Simulation summary

Within r²SCAN+rVV10, a surface Ta atom (bonded to 5 N, and to F of the adsorbate; 0.7 Å below the adsorbate-free surface's top heavy atom) beside intact adsorbed hexafluorobutadiene on bare cubic TaN(100), distorted (coverage 0.65 per nm²) (remark: the thin slab distorts; the surface is metastable, as it has a lower form; at best metastable, as a reacted form is lower) is found to have a shortest bond length Ta-N of 2.14 Å, a longest bond length Ta-N of 2.28 Å and a bond length Ta-F (to the adsorbate) of 2.45 Å.